DFT results

Compound; Case; Functional; Remark; Passivation reaction energy (negative if exothermic) exchanging atoms with O₂ molecules and H₂ molecules at a Fermi level at mid-gap of Si₀.₂₅Ge₀.₇₅ [eV]; Passivation energy using H₂O, liberating 1/2 H₂, negative when exothermic, with EF at gap centre of Si₀.₂₅Ge₀.₇₅ [eV]
Ge dangling bond (backed by two Si and one Ge) with added OH near the interface of SiO2 on relaxed Si0.25Ge0.75(001); 1.4 Å into the Si0.25Ge0.75 from interface 1; hybrid DFT (HSE06); "one site in one model; the site was built around H, so may be tight; a lower structure may be missing; its depth differs with its charge; not checked against measurements"; -3.09; -0.48